Simulation summary

| Crystal | Case | Method | Remark | Result |
|---|---|---|---|---|
| bare Ta(110) surface | surface Ta atom (bonded to 10 Ta, and to O of the adsorbate; 0.1 Å above the adsorbate-free surface's top heavy atom; Ta-Ta 2.76 to 3.51 Å, Ta-adsorbate O 2.44 Å) beside intact adsorbed hexafluoroacetylacetone (enol), coverage = 0.81/nm2 | r2SCAN ΔSCF on r2SCAN+rVV10 geometries | its lab check passed, but had no case like this | binding energy of the Ta 4f7/2 photoemission line (zero at the Fermi level, calibrated using one measured line) 22.06 eV; ΔBE(Ta 4f7/2) vs. the substrate peak 0.50 eV; initial-state contribution to the Ta 4f7/2 core-level shift relative to the substrate peak 0.62 eV; final-state relaxation term in BE(Ta 4f7/2) − BE(substrate Ta 4f7/2) -0.12 eV |
| NH<sub>2</sub>/H-terminated Si(100)-(2×1) (one of each per dimer, all NH<sub>2</sub> on the same side of the dimer row) | Ta atom (bonded to 5 Cl, and to N of the surface) of intact adsorbed TaCl5, coverage = 0.85/nm2 | r2SCAN ΔSCF on r2SCAN+rVV10 geometries | its lab check passed, but had no case like this; its calibration, in a metal, may not carry over; less sure, as electrons probably drifted into a level that the hole pulls down; less sure for a transition metal in a compound | Ta 4f7/2 core ionization energy (relative to the vacuum level of the surface with no adsorbate, calibrated using one experimental peak) 30.60 eV |
| θ-TaN(0001), with a full layer of NH in the places of the next N | Ta atom (in Cl3H2NTa; bonded to N and 3 Cl, and to N of the surface) of the adsorbed product of the step N-TaCl4* + NH2 → N-TaCl3(NH2)* + Cl (earlier: TaCl5 binds at N-H and loses Cl as HCl), coverage = 1.12/nm2 | RPBE ΔSCF on r2SCAN+rVV10 geometries | its lab check passed, but had no case like this; an idealized termination; the slab is probably too thin, so it may be 0.4 eV off; its calibration, in a metal, may not carry over; the product may have lower forms; less sure for a transition metal in a compound | binding energy of the Ta 4f7/2 photoemission line (zero at the Fermi level, calibrated using one measured line) 24.39 eV |